Computed values

PBEsol run on ordered InI0.5Br0.5 (C2/m) finished: Voigt–Reuss–Hill shear modulus = 6.61 GPa, modulus of elasticity (Hill average) = 17.48 GPa, Poisson's ratio νH in the Hill approximation = 0.322, longitudinal sound velocity vl (polycrystalline) = 2.295 km/s, polycrystalline shear wave velocity = 1.177 km/s, θD from elastic constants = 116.8 K
PBEsol run on Ti5In (P-62m) finished: wavenumber of the lowest-lying optical phonon at the Brillouin zone centre (negative if imaginary) = 116.8 cm^-1
WC run on InTaF6 (Fm-3m) finished: mean atomic volume = 24.8 Å3/atom
PET-MAD-S 1.6 (machine-learned potential) run on FrRbAg2Te2 (P-3m1) finished: Voigt–Reuss–Hill shear modulus = 12.13 GPa, modulus of elasticity (Hill average) = 31.03 GPa, C11 = 54.84 GPa, C12 = 24.95 GPa, C13 = 11.76 GPa, C33 = 25.63 GPa
optB86b-vdW run on CdSr2Ba (I4/mmm) finished: DOS within ~0.2 eV of EF = 1.006 states/eV per atom
PBEsol run on InCu4Au (F-43m) finished: intrinsic resistivity at 300 K = 9.8 μΩ·cm
r2SCAN run on Zn3Cd3S4Se2 (P3m1) finished: formation energy per atom = -0.85 eV/atom
r2SCAN+D3(BJ)-ATM run on ZnGeO3 (Amm2), ε_[010] = +2.4%, uniaxial finished: mean atomic volume = 14.2 Å3/atom